pristine rutile SnO₂(110) after adsorption of 7.0 HF/nm², 1.29 nm² surface cell; r2SCAN+rVV10 (remark: from a provisional projection; sensitive to the slab's thickness); mean ICOHP in the starting surface of the oxygen–tin back bonds that remain intact, surface O subsequently bonded to 1 added H -6.07 eV; ICOHP_avg,after of retained O–Sn back bonds for surface O coordinated by 1 added H -4.37 eV